Simulation summary

* NiSi(010) (clean surface, Pnma indexing, b = shortest axis), C atom (bonded to 2 C and O, and to Ni of the surface) of intact adsorbed acetylacetone (enol), coverage 0.89 per nm²: r2SCAN ΔSCF on r2SCAN+rVV10 geometries (remark: its lab check passed, but had no case like this; the thin slab distorts; the surface is metastable, as it has a lower form) Fermi-referenced C 1s XPS binding energy calibrated to a single measured peak 286.22 eV
* Ru(0001), with a quarter layer of O in hcp hollows (2×2), C atom (in C4F5; bonded to F and 2 C, and to Ru of the surface; one of 2 alike) of reacted hexafluorobutadiene (split into F (on Ru) and C4F5 (on O and Ru)), coverage 0.99 per nm²: PBEsol ΔSCF on r2SCAN+rVV10 geometries (remark: its lab check passed, but had no case like this; other products may be lower) Fermi-referenced C 1s XPS binding energy calibrated to a single measured peak 285.55 eV
* adsorbate-free Cu (111) facet, C atom (in C4FeO4; bonded to O and Fe, and to Cu of the surface; one of 2 alike) of reacted Fe(CO)5 (split into C4FeO4 (on Cu) and CO (on Cu)), coverage 1.14 per nm²: RPBE ΔSCF on r2SCAN+rVV10 geometries (remark: its lab check passed, but had no case like this; other products may be lower) Fermi-referenced C 1s XPS binding energy calibrated to a single measured peak 285.71 eV
* OH-terminated amorphous InGaZnO₄ (6.9 OH nm⁻²), C atom (in CH3O; bonded to 3 H and O) of reacted MeOH (split into CH3O (on Ga) and H (on O)), coverage 0.86 per nm²: PBEsol ΔSCF on r2SCAN+rVV10 geometries (remark: its lab check passed, but had no case like this; one small patch, and a learned potential made the glass; the surface is metastable, as it has a lower form; other products may be lower) binding energy E_b of the carbon 1s level with respect to the vacuum level of the surface without adsorbates (calibrated to one measured line) 290.91 eV